1. hydroxylated anatase TiO2(001), with 4.7 terminal OH per nm², Ti atom (in C6H18N3O3Ti; bonded to 3 N, and to O of the surface) of the adsorbed product of the step O-Ti(NMe2)3* + O3 → O-Ti(NMe2)2(NMeCH2-OOOH)* (earlier: Ti(NMe2)4 binds at O-H and loses NMe2 as HNMe2), coverage 0.78 per nm²: PBEsol ΔSCF on r²SCAN+rVV10 geometries (remark: not checked against measurements; the real surface's full reconstruction is left out; the product may have lower forms; less sure for a transition metal in a compound) core-level Ti 2p3/2 binding-energy shift (relative to Ti bonded to 4 N in gaseous Ti(NMe2)4) 0.81 eV